First-principles data

compound & symmetry & case & method & DOS near E$_F$ (about ±0.2 eV) [states/eV per atom] & spin polarisation in the vicinity of the Fermi level [%] & maximum site-projected spin moment [μ_B] & direction-averaged in-plane stress σ$_{ip}$ (positive for tension) [GPa] \\
\hline
BaSrRu2O6 & Imm2 & -2.4% biaxial strain in the (001) plane, other dimensions held & DFT (PBE) & 0.424 & -24.86 & 1.261 & -10.01 \\